* WMo2AlN4 (Cm), (010) surface, 7.7 Å film: PET-OMAD-S (machine-learned potential) (remark: doubtful: the cell isn't fully relaxed) surface energy 1.46 J/m²
* ZrGeO₄ (100) (I4̄m2, No. 119), film thickness 5.8 Å: SevenNet-0 (machine-learned potential) surface energy 0.60 J/m²
* PtNiSi₂ (010) (Pmc2₁, No. 26), film thickness 5.8 Å: GGA-PBEsol surface energy 2.29 J/m²
* Mn₂Fe₂Co (100) (C2/m, No. 12), film thickness 5.7 Å: RPBE (remark: doubtful: it includes the strain energy of another functional's geometry) surface energy 2.52 J/m²